Calculated properties

When Pt5YTe (P4/mmm, no. 123) is calculated with PET-OMat-S (machine-learned potential), the bulk modulus B is 148 GPa. We ran PBEsol on Y6CN2O3 (C2/m, no. 12) and found that its bulk modulus B is 159 GPa. We ran PET-OMat-S (machine-learned potential) on ordered Mg0.6Zn0.4S0.6Se0.4 (R3m, no. 160) and found that its bulk modulus B is 55 GPa. When ordered Ta0.75Nb0.25Al (Pm, no. 6) is calculated with PBEsol, the bulk modulus B is 160 GPa. We ran PBEsol on Au4SnIn (Cmmm) and found that its bulk modulus B is 113 GPa. When ordered W2CSi0.5Ge0.5 (P-6m2, no. 187) is calculated with PET-OMat-S (machine-learned potential), the bulk modulus B is 231 GPa. We ran PET-OMat-S (machine-learned potential) on Al7As5Sb2 (I-4m2, no. 119) and found that its bulk modulus B is 61 GPa. We ran PBEsol+D3(BJ) on CsMg4As3 (P4/mmm) and found that its bulk modulus B is 33 GPa. When RhNbSb (F-43m, no. 216) is calculated with PET-OMAD-S (machine-learned potential), the bulk modulus B is 136 GPa. When In2Co (P4/mmm, no. 123) is calculated with PBEsol, the bulk modulus B is 103 GPa. We ran PBEsol on PtLaAs (P-6m2, no. 187) and found that its bulk modulus B is 113 GPa. When ordered Al0.5In0.5Pt (Cmcm, no. 63) is calculated with SevenNet-0 (machine-learned potential), the bulk modulus B is 127 GPa.